Simulation summary

Formula  Space group  System  Method  Result
Na6Ba3Zr26N39  R3  -  a learned potential, on a structure that the potential relaxed and DFT didn't  equilibrium volume V_0 from ML force field relaxation only (no DFT relaxation) 14.56 Å^3/atom; MLFF formation energy E_form of the MLFF-optimised structure without DFT re-optimisation -1.491 eV atom⁻¹; ML-potential decomposition energy (negative if stable, structure relaxed by the potential and not by DFT) 59 meV atom⁻¹
VSe  P63/mmc  NM calculation  r2SCAN meta-GGA  E_f -0.57 eV atom⁻¹
MgHg2Se2S  Cmc21  -  HSE06 with spin-orbit coupling where it matters, averaged at 300 K, over all directions  ⟨m_h*⟩ (HSE06) 0.91 m₀
Ni5Pt3  Cmmm  (221) surface  r2SCAN meta-GGA  adsorption energy E_ads of F at the r2SCAN level -0.58 eV